When TiVWFeCo8 (Cm, No. 8) is calculated with PET-OMat-S (machine-learned potential), the E_f is -0.16 eV per atom.
When Sc3GaO (P63/mmc, No. 194) is calculated with LDA (remark: doubtful: it includes the strain energy of another functional's geometry), the E_f is -1.73 eV per atom.
We ran SevenNet-l3i5+D3(BJ) (machine-learned potential) on Al7As5Sb2 (Imm2, No. 44) and found that its E_f is -0.31 eV per atom.
We ran r2SCAN+rVV10 on Zr3TaSe8 (R-3m, No. 166) and found that its E_f is -1.38 eV per atom.
We ran r²SCAN on Ni2InSn2 (Pmmn, No. 59) and found that its E_f is -0.11 eV per atom.
When LaPt3Al2 (Cmcm, No. 63) is calculated with r²SCAN, the E_f is -1.16 eV per atom.
We ran HSE06 on Cu2CdGeSe3S (Cm, No. 8) (remark: doubtful: it includes the strain energy of another functional's geometry) and found that its E_f is -0.48 eV per atom.
When BaSrO2 (P-6m2) is calculated with MACE-MPA-0 (machine-learned potential), the E_f is -2.66 eV per atom.
We ran rVV10 on Te4BiAs3Cl4 (Cm, No. 8) and found that its E_f is -0.50 eV per atom.
We ran MACE-MPA-0 (machine-learned potential) on Cs2InCrI6 (Fm-3m) (remark: not the ground state) and found that its E_f is -1.03 eV per atom.
When Y3LuSc4In2N10 (C2, No. 5) is calculated with HSE06, the E_f is -1.52 eV per atom.
We ran PBEsol+D3(BJ) on Zn3CdSSe2Te (Pm) (remark: doubtful: it includes the strain energy of another functional's geometry) and found that its E_f is -0.51 eV per atom.
We ran AM05 on NaAg2Cl3 (I4/mmm, No. 139) (remark: doubtful: it includes the strain energy of another functional's geometry) and found that its E_f is -0.91 eV per atom.
We ran PBEsol on TaRhAl2 (P4/mmm, No. 123) and found that its E_f is -0.65 eV per atom.
We ran r²SCAN on Ca4GeSe5 (I4) and found that its E_f is -1.87 eV per atom.
When Ti3Cr3Si2 (R32) is calculated with revTPSS (remark: doubtful: it includes the strain energy of another functional's geometry), the E_f is -0.41 eV per atom.
When TaWN2 (Pc, No. 7) is calculated with r2SCAN+SOC, the E_f is -0.74 eV per atom.
When BaSrPdGa (R3m, No. 160) is calculated with rev-vdW-DF2 (remark: doubtful: it includes the strain energy of another functional's geometry), the E_f is -0.52 eV per atom.
We ran BEEF-vdW on Y2CuAl3 (P63/mmc, No. 194) (remark: doubtful: it includes the strain energy of another functional's geometry) and found that its E_f is -0.48 eV per atom.
We ran PBEsol on Sc4CoPd2Zn (R-3m) and found that its E_f is -0.62 eV per atom.
When Li2TlAsSe2S2 (Fmm2) is calculated with SevenNet-0 (machine-learned potential) (remark: doubtful: it relaxed to a cell whose proportions differ from the given one's by over 8%), the E_f is -0.62 eV per atom.
When RaPtCl6 (R-3m, No. 166) is calculated with mBEEF, the E_f is -1.45 eV per atom.
We ran PBEsol on Ti6SnPb (F4132, No. 210) and found that its E_f is -0.25 eV per atom.
When EuCdPb (P63mc, No. 186) is calculated with PET-OMat-S (machine-learned potential), the E_f is -0.46 eV per atom.
We ran HSE06 on CsKMgSnS4 (I222, No. 23) and found that its E_f is -1.11 eV per atom.
When ZnGa2SiAs4 (I-42m) is calculated with r²SCAN, the E_f is -0.37 eV per atom.
We ran LDA on SrLa2Sn2 (P4/mbm, No. 127) (remark: doubtful: it includes the strain energy of another functional's geometry) and found that its E_f is -0.66 eV per atom.
When SrPt4Ga2 (P42/mnm) is calculated with PBEsol, the E_f is -0.74 eV per atom.
We ran r2SCAN+D3(BJ) on VSiTe (P4/nmm) and found that its E_f is -0.37 eV per atom.
We ran MS2 on Pb2HgO2Cl2 (C2/m, No. 12) (remark: doubtful: it includes the strain energy of another functional's geometry) and found that its E_f is -1.05 eV per atom.
Measurements on Al2SiO5 (phase not stated) find a formation enthalpy of -619.5 kcal/mol (298 K). When Al2SiO5 (Cmcm) is calculated with HSE06, the E_f is -2.96 eV per atom.
When Ti4NiPt3Ge4 (P-43m, No. 215) is calculated with PBEsol, the E_f is -0.85 eV per atom.